With DFT (r2SCAN), we obtain for ScTeSe (space group P-1) a formation energy from the elements of -1.4 eV per atom.
Calculations on Mo4N3 (space group Imm2) with DFT (r2SCAN) yield a ρ of 9.27 g/cm³, an energy relative to competing phases of 2 meV atom⁻¹ and a DOS(EF) of 0.41 per eV per atom.
With DFT (r2SCAN), we obtain for Li3 Mg3 P1 Pd3 Si2 (space group Imm2, No. 44) a ρ of 4.86 g/cm³, an energy relative to competing phases of 144 meV atom⁻¹, a cohesive energy (E_coh) of 3.45 eV per atom and a DOS(EF) of 0.22 per eV per atom.
With DFT (r2SCAN), we obtain for Cr1 F1 K1 O4 Zn1 (space group Pna2_1, No. 33) (temperature: 300) a four-phonon (4ph) share of scattering among the phonons responsible for heat transport at room temperature from the Peierls–Boltzmann equation in r2SCAN of 20.2 % and a Λ50 at room temperature (phonon BTE, r2SCAN) of 9.8 nm.
With r2SCAN+rVV10, we obtain for the (102) surface plane of Ba2 Cd1 Te4 (space group Pc, No. 7) a surface formation energy of 0.5 J/m².
With DFT (r2SCAN), we obtain for Be7 Cu5 Ni1 (space group R3m, No. 160) a B0 of 154 GPa.
With DFT (r2SCAN), we obtain for As4 Cs2 Zn5 (space group Cmcm, No. 63) an average volume per atom of 23 A^3/atom.
Calculations on the (0001) surface plane of B1 Rb3 Se3 (space group P6_3/m, No. 176) with DFT (r2SCAN) yield a VBM depth below vacuum of 4.2 eV.
With r2SCAN+rVV10, we obtain for Pt2 S6 Sn1 (space group P-31m, No. 162) a shear elastic modulus of 22 GPa and a Young's modulus E of 55 GPa.
Calculations on As1 Cd2 P3 Si2 (space group C2, No. 5) with DFT (r2SCAN) yield a ρ of 4.26 g/cm³, an energy relative to competing phases of 3 meV atom⁻¹ and a cohesive energy (E_coh) of 3.33 eV per atom.
Calculations on FeAsO4 (space group Cmmm) with hybrid DFT (HSE06) yield a computed smallest valence-to-conduction band separation at the same k-point of 3.00 eV, a computed Eg^SOC of 2.97 eV, a ρ of 5.52 g/cm³ and an energy relative to competing phases of 86 meV atom⁻¹. As measured, FeAsO4 (monoclinic, P21/c) has a density of 4.32 g/cm³ (single crystal, specific gravity).
Calculations on Ge2 K2 O3 (space group I2_13, No. 199) with r2SCAN+rVV10 yield a ρ of 3.59 g/cm³, an energy relative to competing phases of 52 meV atom⁻¹ and a cohesive energy (E_coh) of 4.27 eV per atom.